DFT results

| Formula | Symmetry | Method | Magnetization M [Bohr magnetons per atom] |
|---|---|---|---|
| AlHf4N3 | P63/mmc | r2SCAN meta-GGA | 0.00 |
| LuAg3Te3 | #162 | r2SCAN+rVV10 | 0.00 |
| CaTiCl6 | P321 | r2SCAN+U+rVV10 | 0.00 |
| Ag2In2Te3S | #5 | r2SCAN+rVV10 | 0.00 |